DFT results

According to r²SCAN on r²SCAN+rVV10 geometries, intact adsorbed ZrCp(NMe2)3 on amorphous SiO2 with 4.1 OH per nm² (coverage 0.69 per nm²) (remark: one small patch, and a learned potential made the glass; the surface is metastable, as it has a lower form; at best metastable, as a reacted form is lower) has a ΔE_vac (adsorbate-covered minus adsorbate-free surface) of -0.85 eV.